Simulation summary

crystal	case	method	remark	result
bare TiN(100)	reaction Mo(CO)6 → Mo(CO)5* + CO* at a full inhibitor layer of methanesulfonic acid (bound by MeSO3H → CH3SO3* + ½ H2; 5.6 per nm²), 1.78 nm² cell	r2SCAN+rVV10	not checked against measurements; from a constrained structure, not a true saddle; its electronic state is in doubt	saddle-point energy relative to the isolated reactants 6.51 eV; activation energy E<sub>a</sub> referenced to the adsorbed state 6.87 eV; transition-state destabilization by the inhibitor (positive if raised), inhibited minus uninhibited surface at their respective best sites 7.59 eV
amorphous SiO<sub>2</sub> with 4.1×10¹⁴ OH/cm²	reaction O-H* + RuCpEt(CO)2 → O-RuEt(CO)2* + CpH (RuCpEt(CO)2 = dicarbonyl(cyclopentadienyl)(ethyl)ruthenium) at a full inhibitor layer of acetic acid (bound by AcOH + OH* → C2H3O2* + H2O; 3.4 per nm²), lateral cell area: 1.45 nm²	ωB97M-V//r2SCAN+rVV10	not checked against measurements; one patch of a glass that a learned potential made; the slab has a lower form	saddle-point energy relative to the isolated reactants 1.94 eV; activation energy E<sub>a</sub> referenced to the adsorbed state 2.73 eV; transition-state destabilization by the inhibitor (positive if raised), inhibited minus uninhibited surface at their respective best sites 1.36 eV; reaction energy from the separated reactants to the adsorbed products 0.67 eV; reaction energy to the fully separated products, referenced to the separated reactants 1.02 eV
clean W(110)	reaction HfCp(NMe2)3 → C11H22HfN3* + H* (by C-H scission; HfCp(NMe2)3 = (cyclopentadienyl)tris(dimethylamido)hafnium) at a full inhibitor layer of butanethiol (bound by BuSH → C4H9S* + ½ H2; 6.1 per nm²), less one molecule per cell,, lateral cell area: 1.48 nm²	r2SCAN+rVV10	not checked against measurements; from a constrained structure, not a true saddle; the reference layer relaxed to a lower form	saddle-point energy relative to the isolated reactants 4.41 eV; activation energy E<sub>a</sub> referenced to the adsorbed state 5.05 eV; transition-state destabilization by the inhibitor (positive if raised), inhibited minus uninhibited surface at their respective best sites 7.62 eV
amorphous HfO<sub>2</sub> with 6.7×10¹⁴ OH/cm²	reaction O-[C3H9Si]* + HfCpCl3 → O-Hf(C5H5)Cl2* + [C3H9Si]Cl (HfCpCl3 = trichloro(cyclopentadienyl)hafnium) at a full inhibitor layer of (dimethylamino)trimethylsilane (bound by SiMe3(NMe2) + H* → SiC3H9* + C2H7N; 2.5 per nm²), lateral cell area: 1.19 nm²	rev-vdW-DF2//r2SCAN+rVV10	not checked against measurements; one patch of a glass that a learned potential made	saddle-point energy relative to the isolated reactants 1.80 eV; activation energy E<sub>a</sub> referenced to the adsorbed state 2.44 eV; reaction energy from the separated reactants to the adsorbed products -0.29 eV; reaction energy to the fully separated products, referenced to the separated reactants 0.16 eV